r²SCAN predicts that NiAgCu3Al2 in Cm has a mean distance from Ag to its 13 nearest neighbours of 2.758 Å and a mean distance from Ni to its 13 nearest neighbours of 2.692 Å.